Task: estimate the HSE06 result for Ba<sub>3</sub>Al<sub>2</sub>ThO<sub>8</sub> (P2<sub>1</sub>, #4) (temperature: 600).
Answer: lattice thermal conductivity in its best direction at 600 K by the Boltzmann equation in HSE06 1.17 W/(m K), mean lattice thermal conductivity with one isotope of each element at 600 K by the Boltzmann equation in HSE06 1.02 W/(m K), share of the heat-carrying phonons' scattering that is by four-phonon collisions at 600 K by the Boltzmann equation in HSE06 14.8 %, free path beyond which half of the heat is carried at 600 K by the Boltzmann equation in HSE06 6.2 nm, lattice thermal conductivity along a at 600 K by the Boltzmann equation in HSE06 1.17 W/(m K) and lattice thermal conductivity along b at 600 K by the Boltzmann equation in HSE06 0.91 W/(m K)

Task: estimate the HSE06 result for orthorhombic perovskite LaCrO3 (temperature: 600) (remark: without scattering by spins).
Answer: lattice thermal conductivity in its best direction at 600 K by the Boltzmann equation in HSE06 3.71 W/(m K), mean lattice thermal conductivity with one isotope of each element at 600 K by the Boltzmann equation in HSE06 3.48 W/(m K), lattice thermal conductivity along a at 600 K by the Boltzmann equation in HSE06 3.54 W/(m K), lattice thermal conductivity along b at 600 K by the Boltzmann equation in HSE06 3.17 W/(m K) and lattice thermal conductivity along c at 600 K by the Boltzmann equation in HSE06 3.71 W/(m K)

Q: What does HSE06 give for V<sub>2</sub>SiO<sub>5</sub> (Fddd, #70) (temperature: 600) (remark: without scattering by spins)?
A: The lattice thermal conductivity in its best direction at 600 K by the Boltzmann equation in HSE06 is 9.55 W/(m K), the mean lattice thermal conductivity with one isotope of each element at 600 K by the Boltzmann equation in HSE06 is 7.60 W/(m K), the lattice thermal conductivity along a at 600 K by the Boltzmann equation in HSE06 is 9.55 W/(m K), the lattice thermal conductivity along b at 600 K by the Boltzmann equation in HSE06 is 9.10 W/(m K) and the lattice thermal conductivity along c at 600 K by the Boltzmann equation in HSE06 is 4.14 W/(m K).

Task: estimate the HSE06 result for YVO<sub>4</sub> (I4<sub>1</sub>/amd, #141) (temperature: 600).
Answer: lattice thermal conductivity in its best direction at 600 K by the Boltzmann equation in HSE06 5.73 W/(m K), mean lattice thermal conductivity with one isotope of each element at 600 K by the Boltzmann equation in HSE06 4.52 W/(m K), share of the heat-carrying phonons' scattering that is by four-phonon collisions at 600 K by the Boltzmann equation in HSE06 14.0 %, free path beyond which half of the heat is carried at 600 K by the Boltzmann equation in HSE06 9.2 nm, lattice thermal conductivity along a at 600 K by the Boltzmann equation in HSE06 3.91 W/(m K) and lattice thermal conductivity along b at 600 K by the Boltzmann equation in HSE06 3.91 W/(m K)